La2Cu4AgGe3 (P-4m2) was studied in r2SCAN, where its ⟨q_Bader⟩(La) equals 1.55 e, its ⟨q_Bader⟩(Cu) equals -0.24 e, its ⟨q_Bader⟩(Ag) equals -0.33 e and its ⟨q_Bader⟩(Ge) equals -0.60 e.

The 99Ru Mössbauer spectrum of TiNiRuRh (Pmmm) was studied in r2SCAN, where its Ru IS vs. Ru metal equals -0.01 mm/s, its Ru quadrupole coupling constant equals -0.29 mm/s, its ruthenium electric field gradient (V_zz) equals -3.76 ×10²¹ V/m² and its ruthenium electric field gradient (EFG) asymmetry parameter equals 0.58.

Ti4C2SbTe (#187) was studied in r2SCAN, where its 3d-projected local density of states at the Fermi level per eV per titanium atom equals 0.81, its 2p-projected local density of states at the Fermi level per eV per carbon atom equals 0.062, its 5s-projected local density of states at the Fermi level per eV per antimony atom equals 0.018, its 5p-projected local density of states at the Fermi level per eV per antimony atom equals 0.54, its 5s-projected local density of states at the Fermi level per eV per tellurium atom equals 0.010 and its 5p-projected local density of states at the Fermi level per eV per tellurium atom equals 0.097.

calcium hafnium oxide (CaHfO3) (#127) was studied in r2SCAN, where its cohesive energy per atom with spin-orbit coupling (SOC) equals 6.91 eV/atom.

Within r2SCAN, Ca3Zn8In3 (Immm) is found to have a B_0 of 58 GPa.

Within r2SCAN+rVV10, Np2LaK3Te6 (#12) is found to have a density-of-states mass of conduction electrons of 0.92 m0, a N_C (300 K) of 2.2e+19 per cm³, an energy offset of the next same-spin conduction band of 0.07 eV, an opposite-spin CB edge relative to the overall CB minimum of 0.30 eV, a hole eff. mass of 0.88 m0 and a hole density-of-states effective mass of 0.63 m0.

TiLiSi2O6 clinopyroxene (#15) was studied in r2SCAN+U, where its effective hole mass along a direction tilted 2° from the c axis equals 9.1 m0 and its m_h* (∥ b) equals 15 m0.

Yb2CuGe6 (Amm2) was studied in r2SCAN, where its density of states at the Fermi level equals 0.58 per eV per atom.

Sm3PrS6 (#11) was studied in r2SCAN+rVV10, where its cell volume per atom equals 25 A^3/atom.

Within r2SCAN, HfPdCuZn (F-43m) is found to have a formation energy of -0.4 eV/atom.

Within r2SCAN, NbSrBa2O6 (#12) is found to have a 5d-projected local density of states at the Fermi level per eV per barium atom of 0.083, a 4d-projected local density of states at the Fermi level per eV per strontium atom of 0.047, a 4d-projected local density of states at the Fermi level per eV per niobium atom of 0.010 and a 2p-projected local density of states at the Fermi level per eV per oxygen atom of 0.98.

Within HSE06, Li4FeAlO6 (C2) is found to have a maximum absolute local magnetic moment on Fe (atomic-sphere integration) of 2.75 μB.

Within r2SCAN, BiYCeO2 (#107) is found to have a Bader volume averaged over Ce sites of 19.2 Å3, a Bader volume averaged over Y sites of 14.6 Å3, a Bader volume averaged over Bi sites of 44.3 Å3 and a Bader volume averaged over O sites of 13.2 Å3.

Within r2SCAN+rVV10, TaAg3Te4 (#215) is found to have a density-of-states mass of conduction electrons of 2.4 m0, a N_C (300 K) of 9.1e+19 per cm³, an energy of the next conduction band above the lowest one of 0.35 eV, a hole eff. mass of 0.58 m0, a hole density-of-states effective mass of 1.4 m0 and an effective valence band density of states (300 K) of 4.2e+19 per cm³.

Within r2SCAN, Cu2AgNaF8 (#82) is found to have an effective mass of electrons of 26.00 m0.

Within r2SCAN, CeRuSnH2 (P63/mmc) is found to have an abs(m_spin) on Ce (SOC) of 0.90 μB.

Ag2Mg2Ba (#139) was studied in r2SCAN, where its cell volume per atom equals 27 A^3/atom.

Within r2SCAN, EuNiAl4Si2 (P4/mmm) is found to have an unscreened Drude plasma energy of 3.48 eV, a minimum principal-axis bare plasma energy ħω_p,min of 3.09 eV, a lowest plasmon energy of 15.70 eV, an absorptance averaged over the solar spectrum in the opaque limit of 46 %, a visible light transmission (VLT) through a 10 nm film of 19 % and a width of the hyperbolic region of 0.00 eV.

Within r2SCAN, KPdS2O8 (#12) is found to have a 3p-projected electron count per K site in the occupied bands of 6.0, a band center ε_3p − E_VBM of occupied K states of -11.41 eV, a 4d-projected electron count per Pd site in the occupied bands of 8.1, a band center ε_4d − E_VBM of occupied Pd states of -2.87 eV, a 3p-projected electron count per S site in the occupied bands of 1.2 and a band center ε_3p − E_VBM of occupied S states of -6.78 eV.

Within r2SCAN, Ga3Ca3Si (#12) is found to have a plasma frequency ω_p of 2.60 eV, a root-mean-square Fermi velocity of 3.37 ×10⁵ m/s, a product of electrical resistivity ρ and carrier mean free path λ of 27.7 ×10⁻¹⁶ Ω m², an ω_p,min of 1.57 eV, a largest principal plasma frequency of 3.82 eV and a ρλ along the most favorable axis of 14.6 ×10⁻¹⁶ Ω m².

Within r2SCAN, Pt5FeTi4 (#123) is found to have a 3d-projected electron count per Ti site in the occupied bands of 2.8, a mean energy of the filled titanium 3d states measured from the Fermi level of -2.56 eV, a 3d-projected electron count per Fe site in the occupied bands of 6.6, a mean energy of the filled iron 3d states measured from the Fermi level of -3.12 eV, a 5d-projected electron count per Pt site in the occupied bands of 8.9 and a mean energy of the filled platinum 5d states measured from the Fermi level of -4.15 eV.

LaCa14Sr (#123) was studied in r2SCAN, where its logarithmic volume derivative of the magnetic moment equals 0.88 and its bulk modulus B equals 17.6 GPa.

Within r2SCAN, Mg3Pd4Al2 (P-3m1) is found to have a worst-axis ρ_0λ of 12.2 ×10⁻¹⁶ Ω m².

BaZnB2O5 (C2) was studied in r2SCAN, where its ∂E_g/∂p equals 62.3 meV/GPa, its computed derivative of the band gap with respect to ln V equals -3.42 eV, its computed change in the smallest direct energy gap per unit volumetric strain equals -3.52 eV and its bulk modulus B equals 54.9 GPa.